an isolated pair of neutral Be and F atoms, lowest electronic state found, positive if the F end is positive by scalar-relativistic r2SCAN => dipole moment μ at an interatomic distance of 0.05 Å 0.02 D, dipole moment μ at an interatomic distance of 0.07 Å 0.25 D, dipole moment μ at an interatomic distance of 0.1 Å 1.03 D, dipole moment μ at an interatomic distance of 0.125 Å 1.17 D, dipole moment μ at an interatomic distance of 0.15 Å 0.61 D, dipole moment μ at an interatomic distance of 0.2 Å -0.51 D
gaseous In(NH2), name: amidoindium by ωB97M-V without VV10//ωB97X-D3(BJ) => total dipole moment 0.15 D
Rb + Ir system (two neutral atoms in free space), lowest electronic state found, positive when Ir carries the partial positive charge by scalar-relativistic r2SCAN => dipole moment μ at an interatomic distance of 2.4 Å -7.28 D
gaseous Al(SiH3)(CH3)2 by ωB97X-D3(BJ) => permanent dipole moment 1.45 D
gaseous GaMe2(NSi2H6), name: (disilylamido)dimethylgallium by ωB97M-V without VV10//ωB97X-D3(BJ) => total dipole moment 1.92 D
gaseous IF5 by PBE0-D3(BJ) => permanent dipole moment 2.38 D, energy of the highest-lying occupied molecular orbital -10.64 eV, theoretical E_gap (HOMO-LUMO) 8.21 eV, zero-point correction 30.4 kJ/mol, molar entropy under standard conditions of pressure, 298 K 338 J/(mol K), harmonic frequency of the mode with the highest IR intensity 642 1/cm
Ar + La system (two neutral atoms in free space), lowest electronic state found, positive when La carries the partial positive charge by scalar-relativistic r2SCAN => dipole moment μ at an interatomic distance of 0.6 Å -0.94 D, dipole moment μ at an interatomic distance of 0.7 Å -0.37 D, dipole moment μ at an interatomic distance of 0.8 Å 1.02 D, dipole moment μ at an interatomic distance of 0.9 Å 1.65 D, dipole moment μ at an interatomic distance of 1 Å 3.01 D, dipole moment μ at an interatomic distance of 1.1 Å 3.77 D
Na + Sc system (two neutral atoms in free space), lowest electronic state found, positive when Sc carries the partial positive charge by scalar-relativistic r2SCAN => dipole moment μ at an interatomic distance of 0.9 Å 1.81 D, dipole moment μ at an interatomic distance of 1 Å 0.97 D, dipole moment μ at an interatomic distance of 1.1 Å 0.62 D, dipole moment μ at an interatomic distance of 1.2 Å 0.42 D, dipole moment μ at an interatomic distance of 1.3 Å -0.05 D, dipole moment μ at an interatomic distance of 1.4 Å 0.33 D
Mg + Ru system (two neutral atoms in free space), lowest electronic state found, positive when Ru carries the partial positive charge by scalar-relativistic r2SCAN => dipole moment μ at an interatomic distance of 1.1 Å -0.87 D, dipole moment μ at an interatomic distance of 1.2 Å -0.73 D, dipole moment μ at an interatomic distance of 1.3 Å -0.57 D, dipole moment μ at an interatomic distance of 1.4 Å 0.28 D, dipole moment μ at an interatomic distance of 1.5 Å -0.08 D, dipole moment μ at an interatomic distance of 1.6 Å -0.13 D
gaseous ZrCl3(NHtBu), name: (tert-butylamido)trichlorozirconium by ωB97M-V without VV10//ωB97X-D3(BJ) => total dipole moment 3.76 D
an isolated pair of neutral Zn and Lu atoms, lowest electronic state found, positive if the Lu end is positive by scalar-relativistic r2SCAN => dipole moment μ at an interatomic distance of 2.4 Å 0.59 D, dipole moment μ at an interatomic distance of 2.6 Å 0.74 D, dipole moment μ at an interatomic distance of 2.8 Å 0.86 D
gaseous Zr(NMe2)3(OMe) by PBE0-D3(BJ) => permanent dipole moment 0.32 D, energy of the highest-lying occupied molecular orbital -5.88 eV, theoretical E_gap (HOMO-LUMO) 5.57 eV, zero-point correction 746.6 kJ/mol, molar entropy under standard conditions of pressure, 298 K 607 J/(mol K), harmonic frequency of the mode with the highest IR intensity 2963 1/cm